Calculated properties

Nd2US5 in Pnma
functional: r2SCAN
number of electrons in occupied 5d states per Nd atom: 1.8
number of electrons in occupied 6d states per U atom: 2.4
number of electrons in occupied 5f states per U atom: 2.8
occupied U 5f band centre relative to the VBM: -1.02 eV
number of electrons in occupied 3p states per S atom: 4.6
occupied S 3p band centre relative to the VBM: -3.18 eV

RhAu2Bi4 in C2/m
functional: r2SCAN+rVV10
number of electrons in occupied 6p states per Bi atom: 3.1
mean energy of the filled bismuth 6p states measured from the Fermi level: -3.31 eV

Ba3Cu2Sn7 in Cmmm, no. 65
functional: r2SCAN
number of electrons in occupied 5p states per Ba atom: 6.0
mean energy of the filled barium 5p states measured from the Fermi level: -13.53 eV
number of electrons in occupied 3d states per Cu atom: 9.7
mean energy of the filled copper 3d states measured from the Fermi level: -3.18 eV
number of electrons in occupied 5s states per Sn atom: 1.7
mean energy of the filled tin 5s states measured from the Fermi level: -6.96 eV

Ba2Rh3IrSb4 in P-4m2, no. 115
functional: r2SCAN
number of electrons in occupied 5p states per Ba atom: 6.0
mean energy of the filled barium 5p states measured from the Fermi level: -13.31 eV
number of electrons in occupied 4d states per Rh atom: 8.6
mean energy of the filled rhodium 4d states measured from the Fermi level: -2.41 eV
number of electrons in occupied 5d states per Ir atom: 8.3
mean energy of the filled iridium 5d states measured from the Fermi level: -2.68 eV

Cs2SnAs2Se9 in P2_1, no. 4
functional: r2SCAN+rVV10
number of electrons in occupied 5p states per Cs atom: 6.0
occupied Cs 5p band centre relative to the VBM: -8.16 eV
number of electrons in occupied 5s states per Sn atom: 1.3
occupied Sn 5s band centre relative to the VBM: -7.70 eV
number of electrons in occupied 5p states per Sn atom: 2.1
number of electrons in occupied 4s states per As atom: 1.8

Cs2CrTiS4 in Fddd, no. 70
functional: r2SCAN+rVV10
number of electrons in occupied 5p states per Cs atom: 6.0
occupied Cs 5p band centre relative to the VBM: -8.93 eV
number of electrons in occupied 3d states per Cr atom: 4.8
occupied Cr 3d band centre relative to the VBM: -2.22 eV
number of electrons in occupied 3d states per Ti atom: 2.7
number of electrons in occupied 3p states per S atom: 4.8

apatite-type Ba5Mn3O12F
functional: r2SCAN+U
number of electrons in occupied 2p states per F atom: 5.8
occupied F 2p band centre relative to the VBM: -3.17 eV

Nd2AuP3 in Pnma, no. 62
functional: r2SCAN
number of electrons in occupied 5d states per Nd atom: 2.1
mean energy of the filled neodymium 5d states measured from the Fermi level: -3.45 eV
number of electrons in occupied 5d states per Au atom: 9.5
mean energy of the filled gold 5d states measured from the Fermi level: -5.39 eV
number of electrons in occupied 3p states per P atom: 3.8
mean energy of the filled phosphorus 3p states measured from the Fermi level: -3.49 eV

MnIn2SnI6 in R3, no. 146
functional: r2SCAN+U+rVV10
number of electrons in occupied 3d states per Mn atom: 5.2
occupied Mn 3d band centre relative to the VBM: -4.34 eV
number of electrons in occupied 5s states per In atom: 2.0
occupied In 5s band centre relative to the VBM: -2.65 eV
number of electrons in occupied 5p states per In atom: 0.9
number of electrons in occupied 5s states per Sn atom: 2.0

BaZnOSe in P6_3mc, no. 186
functional: r2SCAN
number of electrons in occupied 5p states per Ba atom: 5.9
occupied Ba 5p band centre relative to the VBM: -10.87 eV
number of electrons in occupied 3d states per Zn atom: 10
occupied Zn 3d band centre relative to the VBM: -5.58 eV
number of electrons in occupied 2p states per O atom: 5.4
occupied O 2p band centre relative to the VBM: -1.38 eV

Sc12Co6Te in Im-3, no. 204
functional: r2SCAN
number of electrons in occupied 5p states per Te atom: 4.7
mean energy of the filled tellurium 5p states measured from the Fermi level: -4.79 eV

Hf2Co7 in Fmmm, no. 69
functional: r2SCAN
number of electrons in occupied 5d states per Hf atom: 3.3
mean energy of the filled hafnium 5d states measured from the Fermi level: -2.84 eV
number of electrons in occupied 3d states per Co atom: 7.8
mean energy of the filled cobalt 3d states measured from the Fermi level: -2.71 eV